Simulation summary

1. Mo(110), with half a layer of O in threefold hollows (2×1), surface Mo atom (bonded to O and 10 Mo, and to O of the adsorbate; 1.1 Å below the adsorbate-free surface's top heavy atom) beside reacted HCOOH (split into CHO2 (on Mo) and H (on O)), coverage 0.89 per nm²: r2SCAN ΔSCF on r2SCAN+rVV10 geometries (remark: other products may be lower) core-level Mo 3d5/2 binding energy (from the Fermi level, calibrated to one measured line) 228.29 eV, core-level Mo 3d5/2 binding-energy shift (relative to the substrate's own line) 0.39 eV, initial-state part of the Mo 3d5/2 shift (relative to the substrate's own line) 0.49 eV, final-state (screening) part of the Mo 3d5/2 shift (relative to the substrate's own line) -0.10 eV
2. amorphous mixed oxide of indium, gallium and zinc in the atomic proportions 2:1:1, O atom (bonded to 2 In and 1 Ga; 2.51 Å from the defect) at an O vacancy (charge +2; the missing O was bonded to 1 In and 2 Ga; nearest metals In at 2.1 Å, Ga at 2.6 Å, Ga at 2.7 Å, Zn at 3.2 Å and In at 3.3 Å): r²SCAN (remark: not checked against measurements; a learned potential made the glass; without the cell's charged background, about 0.2 eV higher per unit of positive charge; with the core hole its sign may differ) initial-state O 1s binding-energy shift (relative to its element's mean in the defect-free film) -0.15 eV, initial-state O 1s binding-energy shift (relative to the same atom without the defect) -0.06 eV